First-principles data

Compound & System & Theory & Height of Mo above the clean surface's top atoms [Å] & Displacement of Mo from the lattice site [Å] & Distance from Mo to the nearest N [Å] & Distance from Mo to the nearest Ta [Å] & Bader charge of Mo [e] & Largest displacement of a host atom [Å] \\
\hline
ε-TaN(101̄1), N-terminated, with one N at 0.8 Å depth replaced by Mo & Mo relaxes off the site & rev-vdW-DF2 & 0.36 & 1.28 & 2.16 & 2.54 & -0.25 & 0.19 \\